{"formula": "Al(CH3)3* + RhCl3* → Al(CH3)3Cl* + RhCl2* on Rh(111)", "xc": "harmonic transition-state theory on RPBE//rev-vdW-DF2", "remark": "a pose with a barely broken bond is lower; close to its periodic image, so may depend on the cell's size; only an estimate, as no saddle converged; further bonds break past the saddle", "log10 kb (s⁻¹ per site, unit coverages) at 300 °C": 7.6}
{"formula": "the reaction TaI2* + H* → TaI* + HI* on Si-terminated TaSi2(10-12)", "xc": "harmonic transition-state theory on RPBE//rev-vdW-DF2", "log10 kb (s⁻¹ per site, unit coverages) at 300 °C": 11.1}
{"formula": "elementary step SiH2Cl2* + * → SiHCl2* + H* on Ir(111)", "xc": "harmonic transition-state theory on optB88-vdW//rev-vdW-DF2", "remark": "the same calculation in rev-vdW-DF2 missed its lab check on barriers; it probably has a faster way to split; no saddle, as the path falls straight to the products; a reactant or product has no intact minimum", "log10 kb (s⁻¹ per site, unit coverages) at 300 °C": 2.9}
{"formula": "reaction HBr* → Br* + H* on Si-terminated C54-TiSi2(111) precovered with 8.8 Br per nm²", "case": "1.36 nm² cell", "xc": "harmonic transition-state theory on RPBE//rev-vdW-DF2", "remark": "the surface itself rearranges; the layer has a lower arrangement that the search missed; the layer rearranges into a higher form than its reference, and a lower one may exist; the search may have missed a lower arrangement of the layer; may include a further rebuilding of the surface; the layer is metastable", "log10 kb (s⁻¹ per site, unit coverages) at 300 °C": 1.7}
{"formula": "elementary step CH3C(C)C(CH)CH2* + * → CH3C(C)C(C)CH2* + H* on Ru(10-15)", "xc": "harmonic transition-state theory on RPBE//rev-vdW-DF2", "log10 kb (s⁻¹ per site, unit coverages) at 300 °C": 5.4}
{"formula": "the reaction WO2F* → WOF* + O* on Si-terminated tetragonal WSi2(112)", "xc": "harmonic transition-state theory on r2SCAN+rVV10//rev-vdW-DF2", "remark": "the same calculation in rev-vdW-DF2 missed its lab check on barriers; the surface itself rearranges; the saddle has no imaginary mode on a rigid slab; the barrier may be too low, as DFT didn't follow the whole path", "log10 kb (s⁻¹ per site, unit coverages) at 300 °C": 1.6}
{"formula": "HBr* → Br* + H* on hexagonal MoSi2(10-11) (Si-terminated)", "xc": "harmonic transition-state theory on rev-vdW-DF2", "remark": "this method missed its lab check on barriers; the surface itself rearranges", "log10 kb (s⁻¹ per site, unit coverages) at 300 °C": -0.9}
{"formula": "elementary step AlHF* + * → AlF* + H* on Mo(110)", "xc": "harmonic transition-state theory on RPBE//rev-vdW-DF2", "log10 kb (s⁻¹ per site, unit coverages) at 300 °C": 10.5}
{"formula": "reaction AlH2(iPr-amd)* → AlH(iPr-amd)* + H* on Al/Co-terminated CoAl(110)", "case": "iPr-amd: N,N'-diisopropylacetamidinate", "xc": "harmonic transition-state theory on r2SCAN+rVV10//rev-vdW-DF2", "remark": "the same calculation in rev-vdW-DF2 missed its lab check on barriers; the slab's lower magnetic state isn't used", "log10 kb (s⁻¹ per site, unit coverages) at 300 °C": 12.4, "log10 of the reactive sticking coefficient at 300 °C": 0.0}
{"formula": "reaction SiClN(C(CH3)(NCH3))(CH3)* → Me-amd* + SiCl* on Sc/Si-terminated ScSi(010) (axes c < a < b)", "case": "Me-amd: N,N'-dimethylacetamidinate", "xc": "harmonic transition-state theory on RPBE//rev-vdW-DF2", "remark": "the program warned about an electronic state; a bond is so stretched that an adsorbate may be little more than its pieces; the barrier may be far too high, as the path may not begin at the reactant's lowest pose; no saddle was found on the path; further bonds break past the saddle", "log10 kb (s⁻¹ per site, unit coverages) at 300 °C": -5.0}
{"formula": "the reaction CHNH* → CH* + NH* on Si/Ti-terminated Ti5Si3(0001)", "xc": "harmonic transition-state theory on RPBE//rev-vdW-DF2", "remark": "the program warned about an electronic state; its magnetic state may differ from rev-vdW-DF2's", "log10 kb (s⁻¹ per site, unit coverages) at 300 °C": -6.1}
{"formula": "H atom transfer from adsorbed CH3NCH2 to the Al-terminated Al3Ta(110) surface, leaving CH3NCH*", "xc": "harmonic transition-state theory on RPBE//rev-vdW-DF2", "remark": "a lower minimum than the products' lies just after the saddle", "log10 kb (s⁻¹ per site, unit coverages) at 300 °C": 6.9}
{"formula": "the reaction SiH3Cl* → SiH3* + Cl* on Ni/Si-terminated NiSi(111) precovered with 2.6 Si per nm²", "case": "1.16 nm² cell", "xc": "harmonic transition-state theory on RPBE//rev-vdW-DF2", "remark": "the path may rise further; only an estimate, as no saddle converged", "log10 kb (s⁻¹ per site, unit coverages) at 300 °C": -2.1, "log10 of the reactive sticking coefficient at 300 °C": -12.4}
{"formula": "elementary step WO2Cl2* + * → WOCl2* + O* on W(110)", "xc": "harmonic transition-state theory on RPBE//rev-vdW-DF2", "remark": "the saddle has no imaginary mode on a rigid slab; it probably has a faster way to split; further bonds break past the saddle", "log10 kb (s⁻¹ per site, unit coverages) at 300 °C": 4.4, "log10 of the reactive sticking coefficient at 300 °C": 0.0}
{"formula": "Ti(CH3CH(CH2)CH3)Br3* → TiBr3* + CH3CH(CH2)CH3* on the Al-terminated γ-TiAl(110) surface", "xc": "harmonic transition-state theory on RPBE//rev-vdW-DF2", "remark": "may include the slab's own magnetism", "log10 kb (s⁻¹ per site, unit coverages) at 300 °C": 7.0}
{"formula": "the reaction CNH* → NH* + C* on Co/Si-terminated CoSi(100)", "xc": "harmonic transition-state theory on r2SCAN+rVV10//rev-vdW-DF2", "remark": "the same calculation in rev-vdW-DF2 missed its lab check on barriers; the surface itself rearranges; the slab's lower magnetic state isn't used", "log10 kb (s⁻¹ per site, unit coverages) at 300 °C": 3.7}
{"formula": "reaction TiCp2* + H* → Ti(Cp)* + CpH* on Al-terminated Al3Ti(110)", "xc": "harmonic transition-state theory on RPBE//rev-vdW-DF2", "remark": "a lower path, on which other bonds change too, may exist; the barrier may be far too high, as the path may not begin at the reactant's lowest pose; the path may not begin at the reactant's pose; DFT didn't follow the whole path", "log10 kb (s⁻¹ per site, unit coverages) at 300 °C": 0.9}
{"formula": "reaction Al(hfac)I2* → Al(hfac)I* + I* on Al-terminated θ-CuAl2(001)", "case": "hfac: hexafluoroacetylacetonate", "xc": "harmonic transition-state theory on r2SCAN+rVV10//rev-vdW-DF2", "remark": "the same calculation in rev-vdW-DF2 missed its lab check on barriers; an earlier saddle may be higher", "log10 kb (s⁻¹ per site, unit coverages) at 300 °C": 10.6, "log10 of the reactive sticking coefficient at 300 °C": 0.0}
{"formula": "reaction Mo((CH3)3CNH)(NH)* → Mo((CH3)3CN)(NH)* + H* on Mo/N-terminated β-Mo2N(001)", "xc": "harmonic transition-state theory on r2SCAN+rVV10//rev-vdW-DF2", "remark": "the same calculation in rev-vdW-DF2 missed its lab check on barriers; the program warned about an electronic state; the barrier may be too low, as DFT didn't follow the whole path", "log10 kb (s⁻¹ per site, unit coverages) at 300 °C": 1.6}
{"formula": "the reaction Co(iPr-dad)2* → Co(CH3CH(CH3)NCHCNCH(CH3)CH3)(iPr-dad)* + H* on Si-terminated CoSi2(111)", "case": "iPr-dad: 1,4-diisopropyl-1,4-diazabutadiene", "xc": "harmonic transition-state theory on RPBE//rev-vdW-DF2", "remark": "close to its periodic image, so may depend on the cell's size", "log10 kb (s⁻¹ per site, unit coverages) at 300 °C": -3.6}
{"formula": "SiI* → I* + Si* on Ni-terminated δ-Ni2Si(100) (b < a < c setting)", "xc": "harmonic transition-state theory on optB88-vdW//rev-vdW-DF2", "remark": "the same calculation in rev-vdW-DF2 missed its lab check on barriers; the surface itself rearranges", "log10 kb (s⁻¹ per site, unit coverages) at 300 °C": 6.1}
{"formula": "surface reaction NH3(ads) + I(ads) → NH2(ads) + HI(ads) on N/Ti-terminated TiN(100)", "xc": "harmonic transition-state theory on RPBE//rev-vdW-DF2", "log10 kb (s⁻¹ per site, unit coverages) at 300 °C": 12.0}
{"formula": "elementary step Al(CH3)Cl2* + * → Al(CH3)Cl* + Cl* on Ni(111)", "xc": "harmonic transition-state theory on optB88-vdW//rev-vdW-DF2", "remark": "the same calculation in rev-vdW-DF2 missed its lab check on barriers", "log10 kb (s⁻¹ per site, unit coverages) at 300 °C": 11.1, "log10 of the reactive sticking coefficient at 300 °C": 0.0}
{"formula": "decomposition of adsorbed CH2CCH2 to adsorbed CH2C and adsorbed CH2 on the Cu(111) surface", "xc": "harmonic transition-state theory on RPBE//rev-vdW-DF2", "log10 kb (s⁻¹ per site, unit coverages) at 300 °C": 9.7, "log10 of the reactive sticking coefficient at 300 °C": -18.1}